Computed values

Task: estimate the r2SCAN result for a (111)-oriented surface of Nb3Ir (Pm-3n, no. 223).
Answer: work function Φ 3.81 eV